Within vdW-DF3-opt1, CoIn6Bi2 (space group P-62m, No. 189) is found to have a calculated band gap of 0.0 eV.
Sc2GeTe(11-20) surface (space group P63/mmc, No. 194) (slab thickness = 4.0 Å) was studied in MS-PBEl, where its ionization potential equals 4.8 eV.
Within HSE, VRu3 (space group P63/mmc) (remark: doubtful: it includes the strain energy of another functional's geometry) is found to have an energy of formation of -0.1 eV per atom.
A Pb atom occupying an In lattice site (Pb_In) in Au3In3Sb (space group R-3, No. 148) (1/12 substitution) was studied in GGA-PBEsol, where its lattice constant a equals 8.275 Å, its lattice constant c equals 16.98 Å, its mean distance from the doped site to its 5 nearest neighbours equals 3.043 Å and its change in volume per atom equals 0.429 %.
Within r²SCAN, a Co atom occupying a Pd lattice site (Co_Pd) (site 2 of 3) in Hf4RhPd3 (space group Pm, No. 6) (1/12 substitution) is found to have a substitution energy of 0.8 eV.
ScTiO(110) surface (space group P4/nmm, No. 129) (slab thickness = 6.6 Å) was studied in r²SCAN, where its density of states within about 0.2 eV of the Fermi level equals 0.798 states/eV per atom.
Within r²SCAN, Au5Ag2In3(001) surface (space group C2/c, No. 15) (slab thickness = 5.2 Å) (remark: doubtful) is found to have a density of states within about 0.2 eV of the Fermi level of 0.301 states/eV per atom.
Ba4Zn4P2BiSbO2 (space group P1, No. 1) was studied in B3LYP, where its calculated band gap equals 1.4 eV.